Computed values

When thermal ALD of TiSi on Si-terminated TiSi(210) (axes b < c < a) from Ti(C6H6)2, then SiH3CH3 (doses: 10 Pa for 2 s then 100 Pa for 10 s, with 5 s purges) is calculated with a mean-field microkinetic model on optB88-vdW//rev-vdW-DF2 (worse than guessing on published processes) (remark: this model missed its lab check; the model has no sink for the precursor's carbon, so any that stays limits growth; no growth of TiSi, with solid SiC favoured; that may be false, as this functional puts deposition too far uphill), the net Si gain per ALD cycle at a substrate temperature of 100 °C is 0.00 atoms/nm², the net Ti gain per ALD cycle at a substrate temperature of 100 °C is 0.00 atoms/nm², the net Si gain per ALD cycle at a substrate temperature of 200 °C is 0.00 atoms/nm², the net Ti gain per ALD cycle at a substrate temperature of 200 °C is 0.00 atoms/nm², the net Si gain per ALD cycle at a substrate temperature of 300 °C is 0.0065 atoms/nm² and the net Ti gain per ALD cycle at a substrate temperature of 300 °C is 0.00 atoms/nm².